{"compound": "AgTeTl", "space_group": "P2₁3", "method": "r²SCAN+rVV10", "K_0 [GPa]": 32}